Task: estimate the TASK result for oxygen-vacancy–selenium complex near the interface of an amorphous Al2O3 film on amorphous InGaZnO4 (depth in a-InGaZnO4 = 0.2 Å, relative to interface 1) (remark: one site in one model; shallow levels aren't counted; the passivant doesn't stay bonded at the defect; includes a wider rearrangement of the stack; a more oxidized form may be more stable; its depth differs with its charge).
Answer: most stable defect charge state with the Fermi energy at the amorphous InGaZnO4 valence-band edge 6 e and charge state of lowest formation energy at the conduction band minimum of amorphous InGaZnO4 0.00 e

Q: What does ωB97M-V//r2SCAN+rVV10 give for the reaction In* + 3 F* + CH3SH(g) → In vacancy + InF2(SCH3)(g) + HF(g) at a top In atom (originally bonded to 6 F) on InF3 (01-12) surface (surface area of 1.17 nm² per cell) (remark: r2SCAN+rVV10 missed its lab check on which materials etch)?
A: The overall reaction energy per atom removed is 4.39 eV.

Task: estimate the rev-vdW-DF2 result for an ordered monolayer of the phosphonic acid C6H7O3P (R-PO(OH)2 → RPO3H* + H*, R = phenyl, H* on a surface anion) on bare GaN(10-10) (2.43 molecules per nm², 2 per cell) (remark: this kind of calculation missed its lab check; such tilts were far too large; protons moved, so the layer isn't quite the equation's product).
Answer: average chain tilt angle with respect to the surface normal 29 degrees

Task: estimate the DD-PBE0 on HSE06 geometries result for substitutional Pt on the Ti site (Pt_Ti) in rutile titanium(IV) oxide (charge -1, spin 1/2, about D2h symmetry, nucleus: Ti with 6 O at 1.91 to 2.01 Å, 2.95 Å from the atom with the most spin, mean of 2 alike) (remark: hardly checked against measurements for such a metal; the orbital term is left out, and may be large).
Answer: ⁴⁷Ti anisotropic hyperfine coupling b (A∥ = a + 2b) -0.45 MHz

Q: What does r2SCAN with semicore states give for a Zn atom (bonded to 4 O at 1.95 to 1.99 Å) in In-Zn-O in the amorphous phase (In:Zn at. ratio 1:3) (defect-free quenched configuration #6) (remark: such values missed their lab check; a learned potential made the glass; the sign means little, as η is near 1)?
A: The ⁶⁷Zn quadrupole coupling constant (C_Q) is -11.8 MHz.

Q: What does DD-RSH-CAM + a hydrogenic model with r2SCAN's band mass give for a Li interstitial (Li_i) in rhombohedral bismuth triselenide (remark: a lower state may be missing; spin-orbit coupling matters here, and is left out; this method missed its lab check)?
A: The ε(+/0) − E_v is 0.75 eV and the E_c − ε(+/0) is 0.00 eV.

Task: estimate the LC-ωPBE-D3(BJ)/SMD//B3LYP-D4 result for the aqueous reaction HF + H16GeOSi9 (SMILES [OH][Ge]12[SiH2][SiH]3[SiH2][SiH]([SiH2][SiH]([SiH2]3)[SiH2]1)[SiH2]2) → H17FGeOSi9 (SMILES [OH][Ge]1([F])[SiH2][SiH]2[SiH2][SiH]([SiH3])[SiH2][SiH]([SiH2]2)[SiH2]1) (1 molar in pure water, molecules treated as undissociated, explicit solvent omitted) (remark: checked against only a few measurements; the continuum hydrates HF too weakly).
Answer: G(products) − G(reactants) at 25 °C -4.7 kJ mol⁻¹

Q: What does RPBE ΔSCF on r2SCAN+rVV10 geometries give for an O atom (in C5MoO5; bonded to C and Mo) of reacted Mo(CO)6 (split into C5MoO5 (on Ni) and CO (on Ni)) on pristine nickel (111) substrate (coverage 1.20 × 10¹⁴ cm⁻²) (remark: not checked against measurements; other products may be lower)?
A: The O 1s XPS chemical shift (work function of the adsorbate-free surface added) from O bound to C in gas-phase molybdenum hexacarbonyl is -3.61 eV.

Task: estimate the LAK on r2SCAN geometries result for an O atom (bonded to 2 Ga and 1 Zn at 1.83 to 1.96 Å) in amorphous mixed oxide of indium, gallium and zinc in the atomic proportions 2:1:2 (defect-free quenched configuration #7) (remark: such values missed their lab check; a learned potential made the glass).
Answer: ¹⁷O quadrupolar coupling constant C_Q 4.52 MHz

Task: estimate the PBEsol result for La-doped polar orthorhombic ZrO2 (Pca2₁) with La on 6.25% of cation sites and charge-compensating vacancies on 1.56% of O sites (film orientation (001), +3% biaxial strain, single quasi-random Zr30La2O63 supercell, lowest unconstrained path located for switching 32 formula units) (remark: not checked against measurements).
Answer: polarization reversal barrier 32.6 meV per formula unit

Q: What does DD-PBE0 on r2SCAN geometries give for one extra Ir atom in phosphosilicate glass whose P:Si atomic ratio is 1:8 (q = +2, E_F = E_g/2 above the VBM, average of the lowest-energy sites of all cells) (remark: not checked against measurements; the glass is a bond-switching model)?
A: The solution energy relative to an isolated Ir atom is -0.98 eV.

Task: estimate the PBEsol ΔSCF on r2SCAN+rVV10 geometries result for an O atom (in C5H7O2; bonded to C, and to Si of the surface; one of 2 alike) of reacted acetylacetone (enol) (split into C5H7O2 (on C and Si) and H (on C)) on unterminated 4H-SiC(11-20) surface (coverage 0.93 × 10¹⁴ cm⁻²) (remark: not checked against measurements; other products may be lower).
Answer: O 1s XPS chemical shift from O bound to C in gas-phase acetylacetone (Hacac) -0.45 eV

Q: What does HISS give for a N interstitial (N_i) in baddeleyite (zirconium oxide) (overall spin moment 1 μB when the defect charge is 0, 0 μB when it is -1, metastable arrangement when it is 0) (remark: one charge is never the lowest (negative U); the host also self-traps holes; such barriers missed their lab check, and real ones can be far lower)?
A: The classical thermal barrier for hole capture from the 1D configuration-coordinate model, starting charge state -1 is 0.42 eV and the Marcus barrier for hole capture in charge state -1 is 0.31 eV.

Q: What does r2SCAN molecular dynamics give for a primary O recoil in indium gallium zinc oxide (layered Ga/Zn-ordered phase, b < a < c, coordinated to 1 Ga + 3 In, 182 atoms, T = 0 K, direction about 3° from [001] at 56° to the closest bond, passing 1.7 Å from the O atom 4.5 Å along the path) (remark: not checked against measurements)?
A: The stored defect energy after relaxation (15.7 eV PKA) is 5.04 eV and the stored defect energy after relaxation (17.2 eV PKA) is 5.07 eV.

Task: estimate the r2SCAN result for off-center substitutional O at the Ru site in Ru2Si (space group Pnma) (4c Ru position, closest atom Si at 2.44 Å).
Answer: ΔV_rel, 192-site supercell 0.6 Å^3, nearest defect atom–Si distance 1.71 Å and distance of the O defect atom from the centre of its site 1.14 Å

Task: estimate the PW6B95-D3(BJ)//ωB97X-D3(BJ) result for the vapor-phase oxidative addition (OA) step CuI + CH3CH2I → Cu(C2H5)I2 (remark: the same calculation in ωB97M-V missed its lab check on transition metals' reaction enthalpies; a species has a lower, rearranged form; the path may end in a higher isomer of the product; a species is a high-lying triplet, not what would really form).
Answer: molar reaction enthalpy Δ_rH at T = 298 K 39.5 kJ mol⁻¹

Task: estimate the ωB97M-V/SMD//B3LYP-D4 result for the reaction of HCl with Sn(OH)–OSnOH (model compound for SnO) that cleaves the Sn–O linkage in aqueous solution (microsolvated by 3 additional H2O, c(preassociated etchant) = 1 mol/L, entering ligand first adds to the metal center) (remark: this method missed its lab check; includes the metal's uptake of water; the metal may hold too few waters; forms with a further bridge, which can be much lower, were left out).
Answer: ΔG_RC relative to isolated reactants (T = 25 °C) -122.4 kJ mol⁻¹, ΔG‡(TS1) from separated reactants for Sn–Cl formation, Sn–O cleavage and H transfer at 25 °C -118.2 kJ mol⁻¹, Gibbs free energy of the intermediate (bond intact, new non-water ligand on the metal) relative to the separated reactants at 25 °C -127.5 kJ mol⁻¹ and ΔG_PC relative to isolated reactants (T = 25 °C) -112.7 kJ mol⁻¹

Task: estimate the rev-vdW-DF2 result for the reaction Al(CH3)3* → Al(CH3)2* + CH3* on Rh(111) precovered with 1.3 hfac per nm² (1.57 nm² cell, hfac: hexafluoroacetylacetonate) (remark: this method missed its lab check on clean surfaces' barriers; an adsorbed state may be short-lived).
Answer: E_a from the adsorbed reactant 0.13 eV

Q: What does HSE06 give for substitutional Mg on the Hf site paired with a H interstitial (Mg_Hf–H_i) in hafnium zirconate (space group Pc) (M_tot = 1 μ_B at q = -2, M_tot = 0 μ_B at q = -3) (remark: one charge is never the lowest (negative U); the pair isn't bound at some charges; one vibration describes it poorly; from an extrapolated curve; such barriers missed their lab check, and real ones can be far lower)?
A: The classical electron-capture energy barrier from the crossing of the configuration-coordinate curves, initial charge -2 is 0.28 eV and the Marcus barrier for electron capture in charge state -2 is 0.01 eV.

Q: What does r2SCAN+rVV10 give for a C atom (in C7H9; bonded to H and 2 C; C-C 1.39 to 1.40 Å) of the adsorbed product of the step Ru(EtCp)2 → Ru(EtCp)* + EtCp* on (111) surface of iridium with 25% of its fcc hollows occupied by oxygen in a 2×2 superstructure (coverage 0.98 × 10¹⁴ cm⁻²) (remark: the product may have lower forms)?
A: The C–H bond length is 1.08 Å and the height h above the top non-H atom of the adsorbate-free slab is 2.4 Å.

Q: What does PBEsol on HSE06 geometries give for Cu on Zn's site next to S on O's site in wurtzite ZnO (space group P63mc) (charge +2, spin 1/2, about C1 symmetry, nucleus: O with 1 Cu at 1.82 Å and 3 Zn at 1.97 to 2.03 Å, 1.82 Å from the atom with the most spin, mean of 2 alike)?
A: The Fermi contact hyperfine coupling a_iso of ¹⁷O is -8.68 MHz, the anisotropic part b of the ¹⁷O hyperfine interaction (A∥ = a_iso + 2b) is -15.4 MHz, the ¹⁷O quadrupole coupling constant is -1.41 MHz and the N↑ − N↓ in the atom's Voronoi cell is 0.092 electrons.

Task: estimate the r2SCAN molecular dynamics result for a recoiling Se atom in WSe2 (2H polytype, bonded to 3 W, 150-atom cell at 0 K, at r2SCAN+rVV10's lattice, kicked along [-0.18 -0.82 1 0.12], 50° from pointing at a bonded neighbour, on a line that passes 0.8 Å from the W atom 4.1 Å ahead, one trajectory after a recoil of 51.4 eV).
Answer: displacement of the primary knock-on atom from its lattice site at 6.07 fs 0.67 Å, displacement of the primary knock-on atom from its lattice site at 8.15 fs 0.90 Å, displacement of the primary knock-on atom from its lattice site at 12.47 fs 1.34 Å, displacement of the primary knock-on atom from its lattice site at 18.24 fs 1.90 Å, displacement of the primary knock-on atom from its lattice site at 27.93 fs 2.65 Å and displacement of the primary knock-on atom from its lattice site at 41.49 fs 2.97 Å

Task: estimate the r2SCAN molecular dynamics result for the recoil ejection of N from the surface of clean TiN(100) surface after addition of 8.4 O/nm² (single trajectory, N bonded to 3 Ti atoms of the slab and 2.26 Å lower than the highest atom, given 10.14 eV of kinetic energy along the outward normal, 0.71 nm² supercell, T = 0 K).
Answer: N kinetic energy perpendicular to the surface at 93.38 fs 0.17 eV, N kinetic energy perpendicular to the surface at 118.64 fs 0.44 eV, N kinetic energy perpendicular to the surface at 138.29 fs 0.53 eV and N kinetic energy perpendicular to the surface at 157.94 fs 0.53 eV

Q: What does DD-PBE0 on HSE06 geometries give for Ge on Al's site next to Hf on Al's site in wurtzite AlN (space group P63mc) (charge -1, spin 1/2, about Cs symmetry)?
A: The N↑ − N↓ summed over all Al atoms is 0.18 electrons, the N↑ − N↓ summed over all Ge atoms is 0.17 electrons, the N↑ − N↓ summed over all Hf atoms is 0.37 electrons and the N↑ − N↓ summed over all N atoms is 0.29 electrons.

Q: What does r2SCAN+rVV10 give for the reaction Ge-S + NH3 → Ge-NH2 + H-S of one molecule with one Ge-S bond in amorphous GeS2 (at one 2.22 Å bond picked as typical, with the attacked Ge bonded to 4 S, and the leaving S to 2 Ge at an angle of 100° to the bond, at the transition state) (remark: a learned potential made the glass; other bonds change too; the highest of 2 saddles)?
A: The imaginary wavenumber ν̃‡ with the spectator glass atoms fixed is 59 cm⁻¹, the distance between the attacked Ge and the leaving S is 3.07 Å, the d(Ge–N) between the attacked atom and the N from the molecule is 1.97 Å, the distance between the N of the molecule and the transferred H is 1.04 Å and the S(leaving)–H(transferred) distance is 2.04 Å.

Q: What does r2SCAN give for gallium(III) antimonide (space group F-43m) (fully relaxed (111)[1-10] shear deformation)?
A: The Ga-Sb bond length (most elongated bond of this type) under a shear strain of 17.5% is 2.692 Å, the Ga-Sb bond length (most elongated bond of this type) under a shear strain of 21% is 2.705 Å, the Ga-Sb bond length (most elongated bond of this type) under a shear strain of 24.5% is 2.718 Å, the Ga-Sb bond length (most elongated bond of this type) under a shear strain of 28% is 2.731 Å, the Ga-Sb bond length (most elongated bond of this type) under a shear strain of 31.5% is 2.743 Å and the Ga-Sb bond length (most elongated bond of this type) under a shear strain of 35% is 2.758 Å.

Task: estimate the HSE06 ΔSCF on r2SCAN geometries result for an O atom (neighbours Ga at 1.84 Å (which has 4 O), Ga at 1.87 Å (4 O), Zn at 1.93 Å (4 O)) in amorphous Ga-Zn oxide (Ga:Zn = 2:1) (defect-free, quenched sample 5) (remark: not checked against measurements; a learned potential made the glass).
Answer: O 1s chemical shift in binding energy, referenced to the average of all O sites in the defect-free film 0.18 eV

Q: What does ωB97M-V/C-PCM//B3LYP-D4 give for the aqueous cleavage of the Si-C bond of Si(OH)2-CH2 in the ring Si(OH)2CH2(SiH2CH2) (a cluster model of SiC or SiCO) by HF2⁻ (3 additional explicit H₂O, etchant at 1 mol L⁻¹, associative reaction path) (remark: this method missed its lab check)?
A: The ΔG_RC relative to isolated reactants (T = 25 °C) is 15.0 kJ mol⁻¹, the Gibbs free energy of the first transition state (Si-F bond formation) relative to the separated reactants at 25 °C is 61.9 kJ mol⁻¹, the ΔG_IM relative to the sum of the isolated reactants (adduct intermediate, T = 25 °C) is 47.7 kJ mol⁻¹, the ΔG‡ of TS2 for Si–C cleavage with 2 H transfers at 25 °C, measured from the separated reactants is 76.4 kJ mol⁻¹ and the ΔG_PC relative to isolated reactants (T = 25 °C) is -157.6 kJ mol⁻¹.

Q: What does HISS give for substitutional C on the O site paired with substitutional Sn on the Hf site (C_O–Sn_Hf) in m-hafnium dioxide (O site type: 3 × Hf at mean 2.08 Å, spin polarization 1 μB at q = +3 and 0 μB at q = +2) (remark: it has rearranged away from the named sites; one charge is never the lowest (negative U); the host also self-traps holes; such values missed their lab check)?
A: The emission linewidth at 0 K for hole capture by the +2 charge state is 0.55 eV.

Task: estimate the optB88-vdW//rev-vdW-DF2 result for bond scission in SiH3Cl* giving SiH2Cl* + H* on Si-terminated tetragonal WSi2(112) after adsorption of an additional 14.5 Si atoms nm⁻² (in-plane cell area 1.24 nm²) (remark: the same calculation in rev-vdW-DF2 missed its lab check on clean surfaces' barriers; the surface itself rearranges; the layer rearranges into a lower form than its reference; an adsorbed state may be short-lived; the search may have missed a lower arrangement of the layer).
Answer: E_a from the adsorbed reactant 0.33 eV

Q: What does r2SCAN+rVV10 give for the etch step CH2F2(g) → CH2F (on 1 O and 1 Sn) + F (on 1 Sn) (CH2F2 breaking its C-F bond) on bare rutile SnO2(110) (1.29 nm² cell) (remark: sensitive to the slab's thickness; charges from the smooth valence density)?
A: The net atomic charge of the reacting Sn in the TS from Bader analysis is 2.58 e, the net atomic charge of the reacting O in the TS from Bader analysis is -1.18 e, the net atomic charge of the reacting C in the TS from Bader analysis is 0.83 e and the net atomic charge of the reacting F in the TS from Bader analysis is -0.67 e.

Task: estimate the r2SCAN result for a Pt interstitial (Pt_i) in zinc-blende indium monophosphide (in the lowest-energy configuration along its migration path) (remark: this method missed its lab check).
Answer: V_rel (q = 0) 14.5 Å^3